Calculated properties

Calculations on AgSrF₄ (space group I4/mcm, tetragonal) with r2SCAN yield a lowest optical-branch frequency at the BZ center (negative for an imaginary mode) of 77.18 cm⁻¹.

With PBEsol, we obtain for NbMo4Si (space group Amm2) a lowest optical-branch frequency at the BZ center (negative for an imaginary mode) of 100.7 cm⁻¹.

Calculations on VNiF₆ (space group R3̄, rhombohedral) (lattice fixed to that of NiWF₆) with SevenNet-l3i5 (machine-learned potential) yield a lowest optical-branch frequency at the BZ center (negative for an imaginary mode) of 54.09 cm⁻¹.

Calculations on Hg3ZnSTe3 (space group R3m) with PBEsol yield a lowest optical-branch frequency at the BZ center (negative for an imaginary mode) of 15.12 cm⁻¹.

Calculations on SnCdNaRbS₄ (space group I4̄, tetragonal) with revPBE0+SOC yield a lowest optical-branch frequency at the BZ center (negative for an imaginary mode) of 56.27 cm⁻¹.

Calculations on Ga₂In₃P₃As₂ (space group Imm2, orthorhombic) ((001) biaxial strain, ε = +1%) with PBEsol yield a lowest optical-branch frequency at the BZ center (negative for an imaginary mode) of 49.06 cm⁻¹.

With PET-OMAD-S (machine-learned potential), we obtain for Hg₂CdSeTe₂ (space group I4̄m2, tetragonal) a lowest optical-branch frequency at the BZ center (negative for an imaginary mode) of 23.53 cm⁻¹.

Calculations on Sc2ZrPt3 (space group Immm) with SevenNet-l3i5 (machine-learned potential) yield a lowest optical-branch frequency at the BZ center (negative for an imaginary mode) of 44.16 cm⁻¹.

Calculations on Ni₂SrSi₂ (space group I4/mmm, tetragonal) ((001) biaxial strain, ε = -3.6%) with HSE12s yield a lowest optical-branch frequency at the BZ center (negative for an imaginary mode) of 125.2 cm⁻¹.

With r2SCAN, we obtain for AlWNbTi (space group P4mm, tetragonal) (at 2.5 GPa) a lowest optical-branch frequency at the BZ center (negative for an imaginary mode) of 156.2 cm⁻¹.

Calculations on In3GaAsPSb2 (space group Cm) (-0.5% biaxial strain in the (001) plane) with r2SCAN yield a lowest optical-branch frequency at the BZ center (negative for an imaginary mode) of 38.06 cm⁻¹.

With PBEsol, we obtain for GaIrHfMg (space group F4̄3m, cubic) a lowest optical-branch frequency at the BZ center (negative for an imaginary mode) of 97.41 cm⁻¹.